{"formula": "MnCs3Cl5", "sg": "I4/mcm, no. 140", "xc": "r2SCAN+U", "ρ_calc [g/cm3]": 3.28, "signed distance to the hull of all other phases (positive above) [meV atom⁻¹]": 6, "measured": "density = 3.35 g/cm³ (Cs3CoCl5 type, directly measured)"}